Simulation summary

Calculations on antimony on the germanium site in Fe1 Ge1 Ni2 O6 in R3 (sublattice concentration 1/4) with MS-B86bl yield a density of states within about 0.4 eV of the Fermi level of 0.244 states/eV per atom, a spin polarisation near the Fermi level of 83.56 %, a net spin moment of the cell of 33 μB and a largest spin moment on one atom of 4.088 μB.